[r²SCAN+rVV10] CsLa₂SbTe₂(0001) slab in P-3m1: surface energy = 0.43 J/m2
[r2SCAN] RbGa3O5 in P212121, (101) surface: surface energy = 0.88 J/m2
[r2SCAN] Li₇GaNb₈O₁₆(0001) slab in P-3m1 (remark: may be polar): surface energy = 1.11 J/m2
[r2SCAN] Sr₁₆Bi₇PdPtSc₇O₄₈(100) slab in P-1: surface energy = 1.30 J/m2
[r2SCAN] SrFe₂As₂(001) slab in I4/mmm: surface energy = 0.70 J/m2
[r²SCAN+rVV10] SiSe(010) slab in Cmc2₁: surface energy = 0.15 J/m2
[r2SCAN] MgHfZr4N6 in R-3m, (10-14) surface: surface energy = 1.93 J/m2
[r2SCAN] MgHfAs₂(031) slab in Pnnm: surface energy = 1.03 J/m2
[r2SCAN] MgPt₃(02-21) slab in R-3m: surface energy = 1.23 J/m2
[r2SCAN] ThRh₂Ge₂(103) slab in I4/mmm: surface energy = 1.11 J/m2
[r2SCAN] PdPtSe₂(001) slab in P4₂/m: surface energy = 0.79 J/m2
[r2SCAN] BiTa29N50 in Amm2, (010) surface (remark: may be polar): surface energy = 1.23 J/m2
[r2SCAN] SmWN3 in Pna21, (010) surface: surface energy = 1.59 J/m2
[r²SCAN+U] NiHf(BO₃)₂(0001) slab in R-3: surface energy = 1.05 J/m2
[r2SCAN] CaMg₂Zr₃N₆(10-17) slab in R3m (remark: may be polar): surface energy = 1.63 J/m2
[r²SCAN+U+rVV10] Cu₂Ti₅O₁₂(2-10) slab in P-1: surface energy = 1.07 J/m2
[r²SCAN+rVV10] BaMg₂Bi₂(105) slab in I4/mmm: surface energy = 0.54 J/m2
[r²SCAN+rVV10] KNa₂BiTe₃(110) slab in P2₁3: surface energy = 0.33 J/m2
[r2SCAN] Li₄Cu₂SbAsS₈(112) slab in P-4: surface energy = 0.40 J/m2
[r²SCAN+rVV10] CsSnTe₂(102) slab in P4/nmm (remark: perhaps lowered by a distortion): surface energy = 0.19 J/m2
[r²SCAN+rVV10] Sc6CoTe2 in P-62m, (21-30) surface: surface energy = 1.13 J/m2
[r2SCAN] Sc₂CuAl₃(11-20) slab in R-3m: surface energy = 1.64 J/m2
[r2SCAN] MgNi₂₁In₆N₇(10-11) slab in R-3, nonmagnetic calculation: surface energy = 1.58 J/m2
[r²SCAN+rVV10] ZnBe₃Te₄(230) slab in Pmn2₁: surface energy = 0.49 J/m2
[r2SCAN] calcium ferrite-type CaAl₂O₄(110) slab in Pnma: surface energy = 1.70 J/m2
[r²SCAN+rVV10] Ge₂₈Sb₃(01-12) slab in R3m: surface energy = 1.11 J/m2
[r2SCAN] Mg2Si in Fm-3m, (110) surface: surface energy = 0.86 J/m2
[r2SCAN] Sr2CuTeF3 in P4/nmm, (103) surface: surface energy = 0.39 J/m2
[r²SCAN+rVV10] Cd2Be3Se4S in P1, (100) surface: surface energy = 0.52 J/m2
[r²SCAN+rVV10] AuHg₂(11-22) slab in P6₃/mmc (remark: perhaps lowered by a distortion): surface energy = 0.48 J/m2
[r²SCAN+D4] BiCuS₂(001) slab in Pnma: surface energy = 0.38 J/m2
[r2SCAN] HfGa₂Al(213) slab in I-4m2: surface energy = 1.64 J/m2